Computed values

Q: What does DFT (LDA) give for a rutile TiO2 supercell (8 formula units) containing 1 oxygen vacancy and 1 Mg substituting for Ti (film orientation: (101), in-plane lattice: clamped to RuO2, space group: P1, configuration: lowest in energy found) (remark: not checked against measurements; for one orientation of the dopants)?
A: The strain-induced energy change ΔE from the zero-stress state is 20.0 meV per formula unit, the average biaxial stress (+ tensile, − compressive) is -5.6 GPa, the film in-plane strain set through the basal cell parameter (positive in tension) is -2.95 % and the in-plane epitaxial strain applied through c (positive for tension) is 4.24 %.

Task: estimate the RPBE//r²SCAN+rVV10 result for the etch step (*Ge)SiF3 + HF(g) → *GeH + SiF4(g) (HF breaking the last Si-Ge back bond; once the site has reacted with 2 F2) on (100)-(2×1) Si0.5Ge0.5 with one F on each dimer atom (starting geometry around one Si atom: Si-F bonds of 1.56, 1.59 and 1.59 Å, Si-Ge bond of 2.36 Å, in a cell of 1.22 nm²) (remark: r2SCAN+rVV10 missed its lab check on barriers; a higher saddle may lie on the way; one random arrangement of the alloy; other bonds change too; the saddle covers only a later part of the step; the saddle covers only part of the step).
Answer: activation energy of the reverse reaction, measured from the adsorbed products 2.17 eV

Q: What does RPBE//rev-vdW-DF2 give for the surface dissociation step CH2CH* + * → CH2C* + H* on Al/Co-terminated CoAl(110) (remark: not checked against measurements)?
A: The reaction energy at infinite separation of the adsorbed species is -0.46 eV.

Q: What does harmonic transition-state theory on r²SCAN+rVV10//rev-vdW-DF2 give for the reaction Mo((CH3)3CN)(N(CH3)2)* → Mo((CH3)3CN)* + N(CH3)2* on Si-terminated Mo3Si(110) (remark: the same calculation in rev-vdW-DF2 missed its lab check on barriers)?
A: The log₁₀ of the forward rate constant kf (s⁻¹) at 200 °C is 2.6, the log₁₀ of the forward rate constant kf (s⁻¹) at 300 °C is 4.4, the log₁₀ of the forward rate constant kf (s⁻¹) at 400 °C is 5.6 and the log10 of the reverse rate constant in s⁻¹ at 300 °C, per site at unit coverages is 6.9.

Q: What does RPBE ΔSCF on r²SCAN+rVV10 geometries give for a C atom (in C5H15N2Si; bonded to 3 H and Si, and to W of the surface) of reacted SiMe2(NMe2)2 (split into C5H15N2Si (on W) and CH3 (on W)) on pristine W(110) (0.88 nm⁻² coverage) (remark: not checked against measurements; other products may be lower)?
A: The C 1s core-electron binding energy shift (ΔCEBE) from C attached to 3 H and one Si in an isolated SiMe2(NMe2)2 molecule after adding the work function of the surface without adsorbate is -0.86 eV.

Task: estimate the RPBE on rescaled r²SCAN geometries result for an unsupported nanowire of diameter 0.61 nm with its axis along [110], made of cubic nickel monoaluminide (Pm-3m) (Al5Ni5 per period, 10 atoms in total) (remark: functionals differ widely on its moments; its moments gain little, and may vanish with more k-points).
Answer: density of states at the Fermi level 0.989 states/(eV atom)

Q: What does PBEsol on HSE06 geometries give for a vacancy on the gallium sublattice in wurtzite gallium(III) nitride (charge -2, spin 1/2, about Cs symmetry, nucleus: Ga with 4 N at 1.92 to 1.96 Å, 1.92 Å from the atom with the most spin, mean of 2 alike)?
A: The ⁶⁹Ga nuclear quadrupole coupling eQV_zz/h is 13.2 MHz and the net unpaired spin inside the atomic Voronoi polyhedron is -0.002 electrons.

Task: estimate the HSE06 on r²SCAN geometries result for hexagonal silicon nitride (P63/m) (β-Si3N4 structure, uniaxial tensile stress along [10-10]) (remark: the same calculation in r2SCAN missed its lab check).
Answer: ideal tensile strength estimated at the r2SCAN peak strain 64.5 GPa

Task: estimate the PBEsol ΔSCF on r²SCAN+rVV10 geometries result for an O atom (bonded to C) of intact adsorbed CoCp(CO)2 on bare amorphous InGaZnO4 (coverage 0.86 per nm²) (remark: not checked against measurements; one small patch, and a learned potential made the glass; a bond of the surface opens).
Answer: core-level O 1s binding-energy shift (relative to O bonded to C in gaseous CoCp(CO)2) -0.05 eV

Task: estimate the dielectric-dependent range-separated hybrid r²SCAN result for C-for-S substitution in a freestanding 2H-phase MoS2 monolayer (remark: such values missed their lab check).
Answer: charge-state transition level (0/-) referenced to the VBM 1.75 eV, charge-state transition level (0/-) under the CBM 1.01 eV and ε(0/-1) − E_vac -4.91 eV

Q: What does PBE0-D3(BJ) give for gaseous GeCl2(NH2)2?
A: The r(Ge-Cl) between the central atom and the ligand is 2.148 Å, the r(Ge-N) between the central atom and the ligand is 1.799 Å, the q_IAO of the central Ge is 1.23 e and the q(Ge) of the central atom from Bader analysis is 2.10 e.

Task: estimate the LAK on r²SCAN geometries result for a Zn atom (bonded to 4 O; 3.34 Å from the defect) at an O vacancy (charge +2; the missing O was bonded to 2 In and 2 Zn; nearest metals Zn at 2.1 Å, In at 2.1 Å, In at 2.5 Å, Zn at 2.7 Å and Zn at 3.3 Å) in amorphous oxide with a metal composition of In:Ga:Zn = 1:1:2 (remark: such values missed their lab check; a learned potential made the glass).
Answer: C_Q (e²qQ/h) of ⁶⁷Zn -26.2 MHz